DFT results

When the thermal ALD cycle MoO2I2 / purge / H2 / purge for Mo on Mo(321) (doses: 10 Pa for 2 s then 100 Pa for 10 s, with 5 s purges) is calculated with a mean-field microkinetic model on rev-vdW-DF2 (worse than guessing on published processes) (remark: this model missed its lab check; every site acts as a step edge in the model; saturation is unsure, as dense layers rebuild the surface; no growth of Mo, with solid MoO2 favoured; that may be false, as this functional puts deposition too far uphill), the net growth per cycle (GPC) of Mo at 100 °C is 0.00 atoms/nm² and the net growth per cycle (GPC) of Mo at 400 °C is 0.061 atoms/nm². We ran rev-vdW-DF2 on the reaction Ru(acac)2(CO)* → Ru(acac)(CO)* + acac* on Al-terminated RuAl(100) (acac: acetylacetonate) (remark: this method missed its lab check; no saddle was found on the path) and found that its activation energy along the proposed path, from the adsorbed reactant is 0.35 eV. When Y-doped wurtzite Ga0.75Sc0.25N with Y on 4.17% of cation sites (fully relaxed, single Ga34Sc12Y2N48 SQS) is calculated with LDA (remark: the same calculation in r2SCAN+rVV10 missed its lab check), the ε∞,⊥ is 6.16 and the εzz^∞ (z ∥ c) is 6.30. When H2* → 2 H* on Cp-precovered Ru(0001) (2.5 Cp/nm²) (A = 1.59 nm²) is calculated with r²SCAN+rVV10//rev-vdW-DF2 (remark: the same calculation in rev-vdW-DF2 missed its lab check on clean surfaces' barriers; an adsorbed state may be short-lived; the top lies below the separated reactants or products), the activation energy from the adsorbed reactant is -0.04 eV. We ran HSE06 on a C atom occupying an O lattice site (CO) in baddeleyite (ZrO2) (lowest-energy structure taken separately for each charge) (remark: not checked against measurements) and found that its lowest principal value of the defect elastic dipole, q = -2, Fermi energy at the valence-band maximum (expansion positive) is 3.6 eV, its intermediate principal value of the elastic dipole tensor (positive = expansive) for charge state -2, Fermi level at the VBM is 6.9 eV and its maximum eigenvalue of the elastic dipole tensor Pij for q = -2 and EF = E_VBM (positive = expansive) is 14.8 eV. When a W atom occupying a Ga lattice site (WGa) in GaP (overall spin moment 1 μB when the defect charge is 0, 0 μB when it is -1) is calculated with r²SCAN (remark: this method missed its lab check), the (0/-1) level relative to the valence band maximum is 1.21 eV and the (0/-1) level's depth below the conduction band minimum is 0.64 eV. We ran ωB97M-V//ωB97X-D3(BJ) on the gas-phase dissociative ionization e⁻ + InMe2(OAc) → InMe2⁺ + OAc + 2 e⁻ (remark: not checked against measurements) and found that its Eth (thermochemical, 0 K) is 10.47 eV. When the reaction Si-H* + Hacac → Si-acac* + H2 (Hacac = acetylacetone (enol)) on Si(100)-2×1:H, with a single H on every dimer atom (1.18 nm² slab cell, gas phase at 10 Pa) is calculated with transition-state theory on rev-vdW-DF2//r²SCAN+rVV10 (remark: this method missed its lab check on sticking probabilities; a higher saddle may lie on the way), the Arrhenius activation energy for reaction from the adsorbed state (250 °C) is 1.15 eV, the log10 of the rate constant from the adsorbed state in s⁻¹ at 250 °C is 1.3, the log10 of the back-reaction rate constant in s⁻¹ at 250 °C is -2.8 and the log10 of the reactive sticking probability at 250 °C is -13.3. When gaseous BBrI2 (name: bromodiiodoborane) is calculated with binary-encounter-Bethe (BEB) theory on Hartree-Fock orbitals with an ωB97M-V threshold (remark: not checked against measurements), the ⟨σ_ion v⟩ for Maxwellian electrons at kT_e = 2 eV is 6.4e-16 m³/s, the ⟨σ_ion v⟩ for Maxwellian electrons at kT_e = 3 eV is 4.9e-15 m³/s, the ⟨σ_ion v⟩ for Maxwellian electrons at kT_e = 5 eV is 2.9e-14 m³/s and the ⟨σ_ion v⟩ for Maxwellian electrons at kT_e = 10 eV is 1.3e-13 m³/s. When an O atom (bonded to 2 In and 2 Ga; 2.92 Å from the defect) at an O vacancy holding one H (charge -1; as H on metal; the missing O was bonded to 2 In and 2 Zn; nearest metals Zn at 2.1 Å, In at 2.2 Å, In at 2.3 Å, Zn at 2.3 Å and Ga at 3.4 Å) in low-density a-InGaZnO4 (ρ = 5.24 g/cm³) is calculated with LAK on r²SCAN geometries (remark: such values missed their lab check; a learned potential made the glass; it may ionize in a larger cell; metals trap two of the electrons, and in HSE06 such forms are almost never as stable as charge +1; the sign means little, as η is near 1), the ¹⁷O C_Q is 2.39 MHz. When the etch step *Ga + *OH + HF(g) → *Ga-F + H2O(g) (HF turning OH into H2O) on (10-10)-oriented GaN with one Ga–OH bond per surface Ga and one N–H bond per surface N (in-plane cell area of 0.99 nm²) is calculated with transition-state theory on RPBE//r²SCAN+rVV10 (remark: not checked against measurements; the products lie above the transition state), the log10 of the reaction rate per free site in s⁻¹ from the gas phase at 1 Torr and 600 °C is 1.9, the log₁₀ of the surface reaction rate constant k (s⁻¹) from the adsorbed state at 25 °C is 5.6, the log₁₀ of the surface reaction rate constant k (s⁻¹) from the adsorbed state at 250 °C is 8.4 and the log₁₀ of the surface reaction rate constant k (s⁻¹) from the adsorbed state at 600 °C is 9.9. We ran r²SCAN ΔSCF on r²SCAN+rVV10 geometries on a C atom (in CO2; bonded to 2 O, and to C of the surface) of reacted CO2 (turned into C2H3O2 (with CH3 from the slab, on Si)) on (101) surface of α-cristobalite SiO2 with Si-CH3 groups at a coverage of 4.9 nm⁻² (0.61 nm⁻² coverage) (remark: not checked against measurements; other products may be lower) and found that its ΔBE_initial(C 1s) vs. C bonded to 2 O in CO2(g) is -1.31 eV. When the CHCHC* ⟶ C2H2* + C* dissociation on the Si-terminated (111) facet of TiSi2 (C54 phase) is calculated with harmonic transition-state theory on r²SCAN+rVV10//rev-vdW-DF2 (remark: the same calculation in rev-vdW-DF2 missed its lab check on barriers; the saddle has no imaginary mode on a rigid slab), the 200 °C forward rate constant, log10(k/s⁻¹) is 0.3, the 300 °C forward rate constant, log10(k/s⁻¹) is 2.6 and the 400 °C forward rate constant, log10(k/s⁻¹) is 4.2. We ran ωB97X-D3(BJ) on the protolytic elimination of HF from RuOF4 + N2H4 to form RuO(NH2NH)F3 in the gas phase and found that its distance between the newly bonded Ru and N atoms in the first product is 1.85 Å, its Mayer's bond order for the new ruthenium-nitrogen bond in the first-listed product is 1.26, its Hirshfeld partial charge on the Ru atom of the first product is 0.88 e, its r_H–F (new bond in product 2) is 0.93 Å and its Mayer bond order of the new H-F bond in the second product is 0.97. When atomic Mg on single-layer graphene (isolated adatom) (no chemical reaction with the support) is calculated with rev-vdW-DF2 (remark: the same calculation in r2SCAN+rVV10 missed its lab check), the energy gain on adsorption of an isolated atom, E(slab) + E(free atom) − E(adatom/slab) is 0.15 eV. We ran r²SCAN on an O atom (bonded to 2 In and 2 Zn; 2.51 Å from the defect) at interstitial H (charge +1; as a hydroxyl; nearest metals Ga at 2.4 Å, Zn at 2.5 Å, Zn at 2.6 Å, Zn at 3.1 Å and Ga at 3.2 Å) in amorphous In-Ga-Zn oxide (In:Ga:Zn = 5:1:3) (remark: not checked against measurements; a learned potential made the glass; includes a lasting rearrangement of the glass; without the cell's charged background, about 0.2 eV higher per unit of positive charge; with the core hole its sign may differ) and found that its initial-state O 1s core-level binding energy shift relative to the O average in the defect-free film is 0.28 eV and its O 1s binding energy shift without final-state effects, relative to the same atom in the absence of the defect is 0.10 eV. We ran r²SCAN+rVV10 on one Ar atom in silicon oxycarbide (amorphous, 9 at% C, 0 at% H, model formula Si42C10O64) (lowest-energy interstitial site of one cell, centre 3.33 Å from the nearest pristine host atom, shortest contact with the host Ar···O 3.33 Å) (remark: not checked against measurements; the glass is a bond-switching model) and found that its binding energy of the dissolved species in the host (free gas as zero, negative if bound) is -0.27 eV and its zero-point correction to the dissolution energy is 0.01 eV. When a Sc–H defect pair (Sc_Hf–H_i) in monoclinic HfO2 (overall spin moment 1 μB when the defect charge is -1, 0 μB when it is -2) is calculated with HSE06 (remark: one charge is never the lowest (negative U); the pair isn't bound at some charges; one vibration describes it poorly; the host also self-traps holes; such values missed their lab check), the 0 K emission peak width (FWHM) for capture of a VBM hole by the -2 charge state is 0.51 eV. When an extra Ga atom in phosphosilicate glass with one P to eight Si (charge +2, mean over cells' lowest sites) is calculated with r²SCAN (remark: the glass is a bond-switching model), the Ga Bader charge is 1.47 e and the N↑ − N↓ is 1 Bohr magnetons. When the Cl⁻ + YClI⁺ ion-pair channel of gas-phase YCl2I under electron impact is calculated with PBE0-D3(BJ)//ωB97X-D3(BJ) (remark: not checked against measurements), the Eth (thermochemical, 0 K) is 8.23 eV. We ran r²SCAN on Gd-doped wurtzite Ga0.75Sc0.25N with Gd on 2.08% of cation sites (zero pressure, one Ga35Sc12GdN48 SQS, single-domain state) (remark: not checked against measurements) and found that its C11 is 291 GPa, its C12 is 136 GPa, its C13 is 117 GPa, its C33 is 260 GPa and its C44 is 78 GPa. When the reaction Mo(CO)6 → MoC6O6(NH2)* (in which the surface's Si-N bond parts, with what it took from the surface in brackets) at a full inhibitor layer of acetylacetone (enol) (bound by Hacac + NH2* → C5H7O2* + NH3; 3.4 per nm²), less one molecule per cell, on amorphous Si3N4 with 4.3 NH2 and 4.3 NH per nm² (1.16 nm² cell, gas at 10 Pa) is calculated with transition-state theory on HSE06-D3(BJ)//r²SCAN+rVV10 (remark: not checked against measurements; an unconfirmed saddle; its edge-sharing tetrahedra may be unusually reactive; one patch of a glass that a learned potential made; the product can fall back, so it assumes a further step that takes 1 s; the slab has a lower form; with estimated vibrations), the log10(net TOF / s⁻¹) at 150 °C, without competing reactions is -16.4, the log10(net TOF / s⁻¹) at 250 °C, without competing reactions is -15.8 and the log10(net TOF / s⁻¹) at 350 °C, without competing reactions is -15.4. We ran LDA on tetragonal (P42/nmc) ZrO2 with Al on 6.25% of the cation sites, Gd on 6.25% of the cation sites and compensating vacancies on 3.12% of the O sites (stress-free, one quasi-random Zr28Al2Gd2O62 cell) (remark: not checked against measurements) and found that its ε∞ (mean) is 5.37. We ran r²SCAN+rVV10 on the reaction Si-Si + H2O → Si-OH + H-Si of one molecule with one Si-Si bond in amorphous Si:H at 10 at.% H concentration (cell composition H12Si108) (at one 2.34 Å bond picked as typical, with the attacked Si bonded to 4 Si, and the leaving Si to 4 Si at angles of 106°, 106° and 109° to the bond, with the molecule beside it, before it reacts) (remark: a learned potential made the glass) and found that its Bader charge on the attacked Si atom is 0.02 e, its Bader charge on the leaving Si atom is 0.00 e, its Bader effective charge of the O atom originating from the molecule is -1.32 e and its partial charge (Bader) on the transferred H is 0.57 e.